orthorhombic AlNb5Ta6 (Immm) was studied in DFT (r2SCAN), where its hyperbolic spectral bandwidth Δ(ħω) equals 0.00 eV and its avg. Im ε_inter for λ from 800 to 2500 nm equals 78.
NiPt(NH3)4(C2O4)2·4H2O (I222) was studied in r²SCAN+U+rVV10, where its magnetic moment equals 0.05 μB/atom.
Within hybrid DFT (HSE06), rhombohedral PdRaF6 (R-3m) is found to have a computed band gap of 4.36 eV.
Within hybrid DFT (HSE06), monoclinic MnBr2·2H2O (C2/m) is found to have a computed band gap of 4.83 eV.
orthorhombic SnIn3Ba (Cmcm) was studied in DFT (r2SCAN), where its interband ε2 at 0.5 eV equals 48, its interband ε2 at 0.75 eV equals 30, its interband ε2 at 1 eV equals 24, its interband ε2 at 1.25 eV equals 25, its interband ε2 at 1.5 eV equals 25 and its interband ε2 at 2 eV equals 27.
SrZnSb2 (Pnma) was studied in r²SCAN+rVV10, where its ρλ figure of merit along the worst transport axis equals 383 ×10⁻¹⁶ Ω m².
Within DFT (r2SCAN), tetragonal Ru2MgO6 (P42/mnm) is found to have a Néel point of 576 K, a T_ord (mean field) of 921 K, a Curie-Weiss temperature θCW of -1020 K, a magnon bandwidth of 219 meV, a maximum magnon propagation speed of 87 km/s and a spin-wave velocity along the slowest direction of 53 km/s.
Within DFT (r2SCAN), hexagonal SnAuSc4C2 (P-6m2) is found to have a total DOS at the Fermi energy calculated with SOC of 0.34 per eV per atom.
hexagonal Zn4LaBa (P6/mmm) was studied in DFT (r2SCAN), where its shortest Zn–Zn bond length equals 2.72 Å, its minimum La–Zn interatomic distance equals 3.13 Å and its minimum Ba–Zn interatomic distance equals 3.64 Å.
hexagonal SnTi4SiC2 (P-6m2) was studied in DFT (r2SCAN), where its modulus of elasticity in shear equals 112 GPa, its modulus of elasticity in tension equals 273 GPa, its Poisson ratio (ν) equals 0.21, its calculated density equals 5.42 g/cc, its K equals 159 GPa and its Ranganathan–Ostoja-Starzewski anisotropy index equals 0.02.
Within DFT (r2SCAN), Mg14ZnSn (Amm2) is found to have a Vzz at the Zn nucleus of 1.84 ×10²¹ V/m², an asymmetry parameter of the electric field gradient at Zn of 0.17, an abs(CQ) for Zn of 5.44 MHz, a frequency of the uppermost Zn NQR line of 1.62 MHz, a Vzz at the Sn nucleus of 5.85 ×10²¹ V/m² and an asymmetry parameter of the electric field gradient at Sn of 0.33.
rhombohedral In2ScKCl6 (R-3) was studied in r²SCAN+rVV10, where its number of 3p electrons per chlorine atom in filled states equals 5.5 and its barycentre of the filled part of the Cl 3p band referenced to the valence band edge Ev equals -2.44 eV.
Within r²SCAN+rVV10 shifted to the HSE06 gap, cubic GaLaCs2Cl6 (Fm-3m) is found to have a direct absorption edge (α = 10 μm⁻¹) of 4.46 eV, an optical absorption coefficient for vertical transitions at a wavelength of 589 nm of 0.00 per μm and an ideal solar cell efficiency η (thickness L = 0.5 μm, direct absorption) of 0.0 %.
monoclinic ErCsP4O12 (P21/c) was studied in r²SCAN shifted to the HSE06 gap, where its zero-frequency electronic refractive index equals 1.63, its electronic contribution to the dielectric constant equals 2.67, its index of refraction at 589 nm equals 1.65, its long-wavelength Δn equals 0.007, its 589 nm birefringence equals 0.007 and its Abbe number Vd equals 80.
tetragonal Ru2NbCa (P4/mmm) was studied in DFT (r2SCAN), where its V/N equals 17.6 Å³ per atom.
Within r²SCAN+rVV10, triclinic Cu2K2Cl7 (P-1) is found to have an energy above the hull (EAH) of 60 meV atom⁻¹, an energy of cohesion of 3.01 eV/atom and a calculated density of 2.88 g/cc.
MgPd3Au4 (C222) was studied in DFT (r2SCAN), where its plasma energy equals 5.44 eV, its √⟨v_F²⟩ equals 7.42 ×10⁵ m/s, its ρ0λ product equals 12.9 ×10⁻¹⁶ Ω m², its ωp,min equals 5.33 eV, its plasma frequency along the direction where it is highest equals 5.49 eV and its product of resistivity and electron mean free path along the most favourable axis equals 12.3 ×10⁻¹⁶ Ω m².
tetragonal ReNCl4 (I4) was studied in r²SCAN+rVV10 shifted to the HSE06 gap, where its computed optical absorption onset relative to Eg equals 0.19 eV, its direct absorption edge (α = 10 μm⁻¹) equals 2.13 eV, its optical absorption coefficient for vertical transitions at a wavelength of 589 nm equals 3.6 per μm and its ideal solar cell efficiency η (thickness L = 0.5 μm, direct absorption) equals 18.5 %.
Within DFT (r2SCAN), trigonal TiMg2 (P-3m1) is found to have an average Bader volume of Mg of 13.9 Å^3 and an average Bader volume of Ti of 23.4 Å^3.
Y6SnTe3Se2 (C2/m) was studied in r²SCAN+rVV10, where its Vzz at the Se nucleus equals 0.76 ×10²¹ V/m² and its asymmetry parameter of the electric field gradient at Se equals 0.26.
rhombohedral NbInF6 (R-3) was studied in GW (G0W0 from r²SCAN), where its computed band gap equals 6.11 eV.
Mg8PdAg2 (C2/m) was studied in DFT (r2SCAN), where its reflectance at a wavelength of 450 nm equals 77 %, its reflectance at a wavelength of 550 nm equals 78 %, its reflectance at a wavelength of 633 nm equals 76 % and its reflectance at a wavelength of 650 nm equals 74 %.
monoclinic BiTlBr4 (C2/c) was studied in r²SCAN+rVV10, where its electron effective mass equals 0.59 m_e.
Within DFT (r2SCAN), YCuAg2 (Cmcm) (remark: metallic, and in good metals electrons carry most of the heat) is found to have a K/G of 2.72, a longitudinal wave velocity of 4.16 km/s, a transverse sound velocity of 2.07 km/s, an average sound velocity of 2.32 km/s, a Debye temperature (ΘD) of 259 K and a minimal lattice thermal conductivity (k_min) of 0.65 W/(m·K).